First-principles data

r2SCAN predicts that Zn$_2$MgCd$_3$Se$_5$Te (Cm, monoclinic) (+0.75% shear strain between [100] and [010]) has a theoretical smallest direct gap of 1.420 eV.
DD-r2SCANH gives BaAs2O6 (C2/c) (+1.5% uniaxial strain along [001]) a theoretical smallest direct gap of 6.481 eV.
PBEsol gives SrPbGeSe4 (Ama2) a theoretical smallest direct gap of 1.494 eV.
DSH gives TlAgNaPO$_4$ (I-4, tetragonal) (on the lattice of KNaTlPO4) a theoretical smallest direct gap of 5.418 eV.
PBEsol+D3 gives C$_{22}$H$_{12}$S$_2$ (P2$_1$, monoclinic) (+4.5% shear strain between [010] and [100]) (remark: doubtful: the cells may differ in a second way, such as a distortion that only some of them made, so their differences needn't come from the stated change) a theoretical smallest direct gap of 1.396 eV.
HSE06+D3 gives GeI$_3$ (R-3, rhombohedral) (on the lattice of GeBr3) a theoretical smallest direct gap of 2.742 eV.
MS1 predicts that IF5 (Cmc21) (at 2 GPa) has a theoretical smallest direct gap of 5.071 eV.
DD-r2SCANH predicts that CH$_7$Ga$_3$O (P-1, triclinic) has a theoretical smallest direct gap of 5.003 eV.